Simulation summary

At the TASK on r2SCAN geometries level, BP (F-43m) at a substitutional Ge doping level of 6.7×10²⁰ cm⁻³ (B-site dopant fraction x = 1.56%) (without spin-orbit coupling, periodic arrangement of neutral dopant atoms, undoped bulk r2SCAN cell dimensions) (remark: the same calculation in HSE06 missed its lab check) shows a calculated Δ(E_C − E_V) of the pristine host with the same density n of jellium-compensated electrons of -0.010 eV, a Drude effective mass of the pure host with as many conduction electrons on a homogeneous positive background of 0.352 m_e and an intraband plasma frequency of the pure host at equal electron doping with a homogeneous neutralizing background of 1.62 eV.
At the DFT-r2SCAN level, I-substituted SnO₂ (P42/mnm, O-site dopant fraction x = 3.12%, N_I = 1.7×10²¹ cm⁻³) (dopants neutral and periodically arranged, cell fixed at undoped r2SCAN, Wyckoff site symmetry m, no SOC) (remark: the same calculation in HSE06 missed its lab check; the host is distorted throughout the cell; another form is close in energy, and other methods may prefer it) shows a calculated Δ(E_C − E_V) of the pristine host with the same density n of jellium-compensated electrons of -0.012 eV, an absorption-edge blueshift for the pristine host with as many added electrons and a uniform compensating background of 1.813 eV, a Drude effective mass of the pure host with as many conduction electrons on a homogeneous positive background of 0.453 m_e and an intraband plasma frequency of the pure host at equal electron doping with a homogeneous neutralizing background of 2.29 eV.